At the r2SCAN+rVV10 level, wurtzite GaN with Y on 16.7% of the cation sites ((0001) film at -3% biaxial strain, one quasi-random Ga40Y8N48 cell) (remark: this method missed its lab check) shows a high-frequency dielectric constant perpendicular to the c axis of 5.63 and an extraordinary component of the high-frequency dielectric tensor, E ∥ c of 5.91. According to r2SCAN, wurtzite ZnO with Ca on 8.33% of the cation sites ((0001) film at +1% biaxial strain, one quasi-random Zn44Ca4O48 cell) (remark: the same calculation in r2SCAN+rVV10 missed its lab check) has a high-frequency dielectric constant perpendicular to the c axis of 4.18 and an extraordinary component of the high-frequency dielectric tensor, E ∥ c of 4.20. At the HSE06 level, wurtzite ZnO co-doped with Na (8.33% of cation sites) and Ga (8.33% of cation sites) (fully relaxed, single Zn40Na4Ga4O48 SQS) (remark: the same calculation in r2SCAN+rVV10 missed its lab check) shows a high-frequency dielectric constant perpendicular to the c axis of 3.60 and an extraordinary component of the high-frequency dielectric tensor, E ∥ c of 3.65. According to LDA, O-substituted wurtzite Al0.75Sc0.25N (anion-site fraction 6.25%) with compensating cation vacancies (cation-site fraction 2.08%) (fully relaxed, single Al35Sc12N45O3 SQS) (remark: the same calculation in r2SCAN+rVV10 missed its lab check) has a high-frequency dielectric constant perpendicular to the c axis of 5.00 and an extraordinary component of the high-frequency dielectric tensor, E ∥ c of 5.20. At the LDA level, wurtzite AlN co-doped with Mg (25% of cation sites) and V (12.5% of cation sites) (fully relaxed, single Al30Mg12V6N48 SQS) (remark: the same calculation in r2SCAN+rVV10 missed its lab check; the gap is narrow, which makes responses unsure) shows a high-frequency dielectric constant perpendicular to the c axis of 5.88 and an extraordinary component of the high-frequency dielectric tensor, E ∥ c of 6.79. According to PBEsol, wurtzite AlN with Zn on 8.33% of the cation sites and Hf on 8.33% of the cation sites ((0001) film at 0% biaxial strain, one quasi-random Al40Zn4Hf4N48 cell) (remark: the same calculation in r2SCAN+rVV10 missed its lab check) has a high-frequency dielectric constant perpendicular to the c axis of 5.02 and an extraordinary component of the high-frequency dielectric tensor, E ∥ c of 5.36. At the LDA level, Gd-doped wurtzite GaN with Gd on 8.33% of cation sites ((0001) layer biaxially strained by +2%, one Ga44Gd4N48 quasirandom cell, no configurational averaging) (remark: the same calculation in r2SCAN+rVV10 missed its lab check) shows a high-frequency dielectric constant perpendicular to the c axis of 6.15 and an extraordinary component of the high-frequency dielectric tensor, E ∥ c of 6.17. At the LDA level, wurtzite Zn0.67Mg0.33O with Sr on 4.17% of the cation sites (stress-free, one quasi-random Zn30Mg16Sr2O48 cell) (remark: the same calculation in r2SCAN+rVV10 missed its lab check) shows a high-frequency dielectric constant perpendicular to the c axis of 3.98 and an extraordinary component of the high-frequency dielectric tensor, E ∥ c of 4.06. According to r2SCAN, Sc-doped wurtzite AlN with Sc on 50% of cation sites ((0001) layer biaxially strained by -1%, one Al24Sc24N48 quasirandom cell, no configurational averaging) (remark: the same calculation in r2SCAN+rVV10 missed its lab check) has a high-frequency dielectric constant perpendicular to the c axis of 5.28 and an extraordinary component of the high-frequency dielectric tensor, E ∥ c of 5.59. At the r2SCAN+rVV10 level, wurtzite Al0.67Sc0.33N with Mg on 8.33% of the cation sites and Ti on 8.33% of the cation sites (stress-free, one quasi-random Al24Sc16Ti4Mg4N48 cell) (remark: this method missed its lab check) shows a high-frequency dielectric constant perpendicular to the c axis of 5.33 and an extraordinary component of the high-frequency dielectric tensor, E ∥ c of 5.71. At the r2SCAN level, wurtzite AlN co-doped with Ca (8.33% of cation sites) and Hf (8.33% of cation sites) ((0001) layer biaxially strained by -2%, one Al40Ca4Hf4N48 quasirandom cell, no configurational averaging) (remark: the same calculation in r2SCAN+rVV10 missed its lab check) shows a high-frequency dielectric constant perpendicular to the c axis of 4.56 and an extraordinary component of the high-frequency dielectric tensor, E ∥ c of 4.81. According to LDA, wurtzite AlN co-doped with Mg (16.7% of cation sites) and Zr (16.7% of cation sites) ((0001) layer biaxially strained by 0%, one Al32Mg8Zr8N48 quasirandom cell, no configurational averaging) (remark: the same calculation in r2SCAN+rVV10 missed its lab check) has a high-frequency dielectric constant perpendicular to the c axis of 5.33 and an extraordinary component of the high-frequency dielectric tensor, E ∥ c of 5.59. At the LDA level, Mg-doped wurtzite ZnO with Mg on 33.3% of cation sites ((0001) layer biaxially strained by -3%, one Zn32Mg16O48 quasirandom cell, no configurational averaging) (remark: the same calculation in r2SCAN+rVV10 missed its lab check) shows a high-frequency dielectric constant perpendicular to the c axis of 3.98 and an extraordinary component of the high-frequency dielectric tensor, E ∥ c of 4.14. At the PBEsol level, wurtzite GaN with Zn on 8.33% of the cation sites and Hf on 8.33% of the cation sites ((0001) film at 0% biaxial strain, one quasi-random Ga40Zn4Hf4N48 cell) (remark: the same calculation in r2SCAN+rVV10 missed its lab check) shows a high-frequency dielectric constant perpendicular to the c axis of 6.18 and an extraordinary component of the high-frequency dielectric tensor, E ∥ c of 6.45. According to PBEsol, Sc-doped wurtzite AlN with Sc on 29.2% of cation sites (fully relaxed, single Al34Sc14N48 SQS) (remark: the same calculation in r2SCAN+rVV10 missed its lab check) has a high-frequency dielectric constant perpendicular to the c axis of 5.30 and an extraordinary component of the high-frequency dielectric tensor, E ∥ c of 5.59. According to PBEsol, wurtzite GaN co-doped with Mg (8.33% of cation sites) and Hf (8.33% of cation sites) ((0001) layer biaxially strained by +2%, one Ga40Mg4Hf4N48 quasirandom cell, no configurational averaging) (remark: the same calculation in r2SCAN+rVV10 missed its lab check) has a high-frequency dielectric constant perpendicular to the c axis of 6.16 and an extraordinary component of the high-frequency dielectric tensor, E ∥ c of 6.30. According to LDA, wurtzite GaN with Ca on 4.17% of the cation sites and Ti on 4.17% of the cation sites (stress-free, one quasi-random Ga44Ca2Ti2N48 cell) (remark: the same calculation in r2SCAN+rVV10 missed its lab check) has a high-frequency dielectric constant perpendicular to the c axis of 5.88 and an extraordinary component of the high-frequency dielectric tensor, E ∥ c of 6.07. According to PBEsol, La-doped wurtzite Al0.67Sc0.33N with La on 16.7% of cation sites ((0001) layer biaxially strained by 0%, one Al24Sc16La8N48 quasirandom cell, no configurational averaging) (remark: the same calculation in r2SCAN+rVV10 missed its lab check) has a high-frequency dielectric constant perpendicular to the c axis of 6.41 and an extraordinary component of the high-frequency dielectric tensor, E ∥ c of 6.58. According to LDA, wurtzite Al0.67Sc0.33N with Be on 18.8% of the cation sites and compensating vacancies on 6.25% of the N sites (fully relaxed, single Al23Sc16Be9N45 SQS) (remark: the same calculation in r2SCAN+rVV10 missed its lab check) has a high-frequency dielectric constant perpendicular to the c axis of 5.42 and an extraordinary component of the high-frequency dielectric tensor, E ∥ c of 5.79. According to LDA, wurtzite ZnO with Y on 8.33% of the cation sites and compensating vacancies on 4.17% of the cation sites (stress-free, one quasi-random Zn42Y4O48 cell) (remark: the same calculation in r2SCAN+rVV10 missed its lab check) has a high-frequency dielectric constant perpendicular to the c axis of 4.74 and an extraordinary component of the high-frequency dielectric tensor, E ∥ c of 4.81. According to r2SCAN+rVV10, wurtzite GaN co-doped with Mg (4.17% of cation sites) and Ti (4.17% of cation sites) (fully relaxed, single Ga44Mg2Ti2N48 SQS) (remark: this method missed its lab check) has a high-frequency dielectric constant perpendicular to the c axis of 5.48 and an extraordinary component of the high-frequency dielectric tensor, E ∥ c of 5.66. At the PBEsol level, wurtzite AlN with Sr on 4.17% of the cation sites and Si on 4.17% of the cation sites (stress-free, one quasi-random Al44Sr2Si2N48 cell) (remark: the same calculation in r2SCAN+rVV10 missed its lab check) shows a high-frequency dielectric constant perpendicular to the c axis of 4.70 and an extraordinary component of the high-frequency dielectric tensor, E ∥ c of 4.89. At the r2SCAN level, wurtzite AlN co-doped with Zn (16.7% of cation sites) and Zr (16.7% of cation sites) ((0001) layer biaxially strained by -2%, one Al32Zn8Zr8N48 quasirandom cell, no configurational averaging) (remark: the same calculation in r2SCAN+rVV10 missed its lab check) shows a high-frequency dielectric constant perpendicular to the c axis of 5.21 and an extraordinary component of the high-frequency dielectric tensor, E ∥ c of 5.42. According to r2SCAN+rVV10, wurtzite AlN co-doped with Mg (8.33% of cation sites) and Si (8.33% of cation sites) (fully relaxed, single Al40Mg4Si4N48 SQS) (remark: this method missed its lab check) has a high-frequency dielectric constant perpendicular to the c axis of 4.22 and an extraordinary component of the high-frequency dielectric tensor, E ∥ c of 4.42.